Calculated properties

Compound  System  Method  Remark  Shortest bond distance from the O atom, to a neighbouring Ga, charge state 0 [Å]  IAO charge on the oxygen atom (q = 0) [e]
substitutional O replacing the dangling-bond N of the Ga3 back-bonded site near a SiO₂–polar Al₀.₂₅Ga₀.₇₅N interface  N-face Al₀.₂₅Ga₀.₇₅N(0001̄)/SiO₂, interface no. 2, 1.1 Å on the Al₀.₂₅Ga₀.₇₅N side  hybrid DFT (HSE06)  one site in one model  1.887  -0.73